{"compound": "CrO4Y", "space_group": "I4122, no. 98", "method": "GW (G0W0 from HSE06)", "calculated least direct gap [eV]": 2.68, "calculated band gap with spin-orbit coupling [eV]": 2.44, "distance between the two spins' valence tops [eV]": 2.03, "distance between the two spins' conduction bottoms [eV]": 0.43, "quasiparticle weight at valence top": 0.76, "quasiparticle weight at conduction bottom": 0.75}
{"compound": "HgS2Zn", "space_group": "Cm, no. 8", "method": "DFT-HSE06", "calculated least direct gap [eV]": 1.52, "calculated band gap with spin-orbit coupling [eV]": 1.52, "calculated least direct gap with spin-orbit coupling [eV]": 1.52}